{"compound": "orthorhombic GaAu₄Hf", "space_group": "Cmmm", "method": "HSE03", "volume [Å³/atom]": 17.7}
{"compound": "rhombohedral SnIn₅Ni₆", "space_group": "R32", "method": "r²SCAN", "volume [Å³/atom]": 17.3}